DFT results

Within r2SCAN+rVV10, a vacuum-separated ZrO2 (001) slab containing 6 cation layers and constructed from the monoclinic structure (space group P21/c) (both in-plane lattice parameters strained by +1.5%, bare faces) (remark: not checked against measurements) is found to have an in-plane stress along the cell's 5.21 Å edge (of the equally strained bulk crystal, positive if tensile) of 5.53 GPa, an in-plane stress perpendicular to the cell's 5.21 Å edge (of the equally strained bulk crystal, positive if tensile) of 6.51 GPa, an in-plane shear stress magnitude along the cell's 5.21 Å edge (of the equally strained bulk crystal) of 0.00 GPa, a surface stress along the cell's 5.21 Å edge (positive if tensile) of 2.12 N/m, a surface stress perpendicular to the cell's 5.21 Å edge (positive if tensile) of 2.58 N/m and a magnitude of the shear surface stress along the cell's 5.21 Å edge of 5.19 N/m.